Calculated properties

GGA-PBEsol gives polar orthorhombic (Pca21) ZrO₂ with Bi on 18.8% of the cation sites and compensating vacancies on 4.69% of the O sites (stress-free, one Zr₂₆Bi₆O₆₁ SQS, monodomain, 1 = long axis, 3 = polarization direction with fluorite as the nonpolar reference) (remark: not checked against measurements; a more distorted form of the stress-free polar phase is lower) a stiffness tensor element c44 of 64 GPa, a stiffness tensor element c55 of 25 GPa and a stiffness tensor element c66 of 76 GPa.
r²SCAN+rVV10 predicts that polar orthorhombic (Pca21) ZrO2 with La on 6.25% of the cation sites and compensating vacancies on 1.56% of the O sites ((001) film at 0% biaxial strain, one quasi-random Zr30La2O63 cell, single domain, axis 1 the long one and 3 along the polarization as counted from fluorite) (remark: not checked against measurements) has a stiffness tensor element c44 of 82 GPa, a stiffness tensor element c55 of 76 GPa and a stiffness tensor element c66 of 107 GPa.